Computed values

At the r²SCAN+rVV10 level, Cs2SCl5 (P4/mmm) shows a net magnetic moment of 0.0 μB/atom.
According to r2SCAN, TbSiBO5 (P31) (remark: 4f moments left out) has a net magnetic moment of 0.0 μB/atom.
According to r2SCAN, the Th-Ir compound Th3Ir (I-42m) has a net magnetic moment of 0.0 μB/atom.
At the HSE06+D3 level, cubic double perovskite Ba2ScTaO6 shows a net magnetic moment of 0.0 μB/atom.
At the HSE06+D3 level, Bi2In2TeSe5 (R3m) shows a net magnetic moment of 0.0 μB/atom.
According to r2SCAN, Ir4CdB3 (Pmmm) has a net magnetic moment of 0.0 μB/atom.
At the r²SCAN+rVV10 level, NaBi3O4Cl2 (Amm2) shows a net magnetic moment of 0.0 μB/atom.
According to r²SCAN+rVV10, TaGe2 (Cmcm) has a net magnetic moment of 0.0 μB/atom.
At the optB86b-vdW level, α-CuAlCl4 shows a net magnetic moment of 0.0 μB/atom.
At the r2SCAN level, KB5C (P4/nmm) shows a net magnetic moment of 0.0 μB/atom.
According to r2SCAN, Bi(HCO2)3 (R3m) has a net magnetic moment of 0.0 μB/atom.
At the optB86b-vdW level, NeTe2 (Pmmm) shows a net magnetic moment of 0.0 μB/atom.
According to r²SCAN+rVV10, RaPoO3 (P21/c) has a net magnetic moment of 0.0 μB/atom.
According to r2SCAN, LaYCF (R3m) has a net magnetic moment of 0.0 μB/atom.
According to r²SCAN+rVV10, Ti6C3O4 (C2/m) has a net magnetic moment of 0.0 μB/atom.
At the r2SCAN level, ordered ZrSb0.5P0.5 (P63/mmc) shows a net magnetic moment of 0.0 μB/atom.
According to r2SCAN, TlVO2F2 (Pbcm) has a net magnetic moment of 0.0 μB/atom.
At the r2SCAN level, Ti2MnB2 (titanium manganese boride) (P4/mbm) shows a net magnetic moment of 0.0 μB/atom.
According to PBE, ScBeSi (P-6m2) has a net magnetic moment of 0.0 μB/atom.
At the r2SCAN level, the Ca-Pd-Ag compound Ca2Pd2Ag (Immm) shows a net magnetic moment of 0.0 μB/atom.
According to r2SCAN, Pt3Al5Si (platinum aluminum silicide) (P3m1) has a net magnetic moment of 0.0 μB/atom.
At the HSE06 level, Li2ZnO2 (P-4m2) shows a net magnetic moment of 0.0 μB/atom.
According to r²SCAN+rVV10, BaSb2Te4 (P4/mmm) has a net magnetic moment of 0.0 μB/atom.
At the r²SCAN+rVV10 level, PbLa2Se4 (lead lanthanum selenide) (I-42d) shows a net magnetic moment of 0.0 μB/atom.
At the PBEsol level, KBe2Br3Cl2 (C2) shows a net magnetic moment of 0.0 μB/atom.
At the r²SCAN+rVV10 level, Cu3NbSe2S2 (Cmm2) shows a net magnetic moment of 0.0 μB/atom.
According to r2SCAN, KLaSn2O6 (Pmn21) has a net magnetic moment of 0.0 μB/atom.
At the r2SCAN level, Sr2CaCl6 (strontium calcium chloride) (P-62m) shows a net magnetic moment of 0.0 μB/atom.
According to r²SCAN+rVV10, SnPBr (P3m1) has a net magnetic moment of 0.0 μB/atom.
According to r²SCAN+D4, Se2Cl2 (Pbcn) has a net magnetic moment of 0.0 μB/atom.
At the r2SCAN level, YThC2N (Cm) shows a net magnetic moment of 0.0 μB/atom.
According to PBEsol, ScHfN2 (scandium hafnium nitride) (I41/amd) has a net magnetic moment of 0.0 μB/atom.